Computed values

Formula  Space group  Case  Theory  Remark  E_surf [J m⁻²]
Sr5Rh14B10  Fmmm  (105) surface  r2SCAN  -  1.7
PN5S3F2  R3m  (10-11) surface  r2SCAN+rVV10  -  0.2
Cs2NaMoCl6 double perovskite  Fm-3m  (110) surface  r2SCAN+U+rVV10  -  0.3
Li2MgGeO4  Pc  (010) surface  r2SCAN  -  1.1
chalcopyrite CdSnAs2  I-42d  (001) surface  r2SCAN  -  0.6
Y7Ru2Te2  Imm2  (010) surface  r2SCAN  -  0.8
CaLaFeWO6  P1  (101) surface  r2SCAN+U+rVV10  may be polar  1.4
K3SbS4  I-43m  (110) surface  r2SCAN  may be polar  0.7
delta-AuSn  P63/mmc  (10-10) surface  RPBE  -  0.4
FeNiSi  Pnma  (112) surface  r2SCAN  -  2.0
Cu24Al5  I-43m  (111) surface  r2SCAN  -  1.7
Zr2InC MAX phase  -  (10-10) surface  r2SCAN  -  1.8
Zn2WO4  C2/c  (010) surface  r2SCAN+U  -  0.3
Nb2Cr2C3  C2/m  (101) surface, nonmagnetic calculation  PBEsol  -  2.5
Ti3Ni20B6  Fm-3m  (311) surface, nonmagnetic calculation  r2SCAN  -  2.7
ThWSi2  Pnma  (010) surface  r2SCAN+rVV10  -  1.8
Zr6CoGa2  P-62m  (11-21) surface  r2SCAN  -  1.8
K2Ag2SnSe4  P2/c  (10-2) surface  r2SCAN+rVV10  -  0.4
ZrNbNi6  P-6m2  (0001) surface, nonmagnetic calculation  r2SCAN  -  2.2
BiOS  Cmce  (110) surface  r2SCAN+rVV10  -  0.5
CaAg2Ga  Pnma  (301) surface  r2SCAN  -  0.9
Li2Sn2S3  C2/c  (001) surface  r2SCAN+rVV10  -  0.3
HfZrN  Pmn21  (130) surface  r2SCAN  -  2.3
CaAl5  P6/mmm  (11-22) surface  r2SCAN+rVV10  -  1.0
RbCuTe3  P-1  (111) surface  r2SCAN+rVV10  perhaps lowered by a distortion  0.3
MgZn2S3  Cc  (33-1) surface  r2SCAN+rVV10  -  0.7
Sc5ZrN4  C2/m  (11-2) surface  r2SCAN  -  1.4
HfO2  Pbcn  (120) surface  r2SCAN  -  1.6
Au3Ga(NO2)4(NO3)16  P-1  (101) surface  r2SCAN+rVV10  -  0.2
Sr2RuNbO6  I4/m  (103) surface  r2SCAN  -  1.4
RhHf7O16  P1  (001) surface  r2SCAN  may be polar  1.4
chalcopyrite CdGeAs2  -  (100) surface  r2SCAN+rVV10  -  0.8